| compound | space group | theory | resistivity times mean free path along worst axis [×10⁻¹⁶ Ω m²] |
|---|---|---|---|
| orthorhombic Ba1 In1 Rh1 | Pnma | r²SCAN | 25.4 |
| La4CuAu3 | Pmm2 | r²SCAN | 22.2 |